Li4Cu3Cr3Sb2O16 [Cm], 121Sb Mössbauer spectrum / DFT (r2SCAN) / ⟨δ⟩ relative to InSb: 7.29 mm/s
Lu(TeO3)F [P21/m] / r2SCAN shifted to the HSE06 gap / direct optical absorption onset E_onset at 1 μm⁻¹: 4.57 eV / computed absorption onset relative to the band gap: 0.09 eV / direct optical absorption onset E_onset at 10 μm⁻¹: 5.33 eV / α at 589 nm (direct transitions only): 0.00 per μm / ideal solar cell efficiency for a 0.5 μm thick absorber with direct absorption only: 0.0 %
InGeNbO6 [P42nm] / DFT (r2SCAN) / electron effective mass in the ab plane: 1.4 m₀ / me* along c: 0.66 m₀
BaMn2AsN2 [P-1] / DFT (r2SCAN) / B/G ratio: 1.94 / longitudinal wave speed cL: 3.60 km/s / sound velocity vT (shear mode): 1.99 km/s / average sound velocity: 2.22 km/s / θD: 245 K / minimum lattice thermal conductivity: 0.58 W/mK
Fe2PtAl3 [P4/mmm] / DFT (r2SCAN) / computed energy gap: 0.00 eV
YPd7Te2 [I4/mmm] / DFT (r2SCAN) / average atomic basin volume of yttrium from Bader analysis: 13.3 Å^3 / average atomic basin volume of palladium from Bader analysis: 19.0 Å^3 / average atomic basin volume of tellurium from Bader analysis: 21.1 Å^3
CsU2O4F5 [Cmcm] / DFT (r2SCAN) / 2p-projected electron count per O site in the occupied bands: 4.3 / VBM-referenced center of mass of the occupied O 2p partial DOS: -1.84 eV / 2p-projected electron count per F site in the occupied bands: 5.5 / VBM-referenced center of mass of the occupied F 2p partial DOS: -2.80 eV
SrAl2Cl8 [P2/c] / r2SCAN+rVV10 shifted to the HSE06 gap / refractive index extrapolated to infinite wavelength: 1.66 / ε∞: 2.75 / refractive index n (λ = 589 nm): 1.68 / Δn(λ → ∞): 0.018 / optical anisotropy Δn (589 nm): 0.019 / constringence: 51